Calculated properties

formula, symmetry, system, theory, remark, electron affinity (EA) [eV]
HZO (HfZrO4), #88, "(110) surface, film thickness 5.4 Å", vdW-DF-cx, -, 2.34
MoSeTe, P-3m1, "sheet, 1 layer", DFT (LDA), doubtful, 3.68
bismuth telluride (Bi2Te3), -, ultrathin sheet, AM05, -, 4.25
IGZO (InGaZnO4), #160, "(11-20) surface, film thickness 5.0 Å", PBE+D3, -, 4.67